Computed values

FeVC (No. 156) (+0.8% uniaxial strain parallel to [0001]) was studied in PW91, where its density of states within about 0.2 eV of the Fermi level equals 0.897 states/eV per atom, its mean Fermi velocity equals 2.350 10⁵ m/s, its spin polarisation near the Fermi level equals 20.52 % and its largest spin moment on one atom equals 1.117 μB.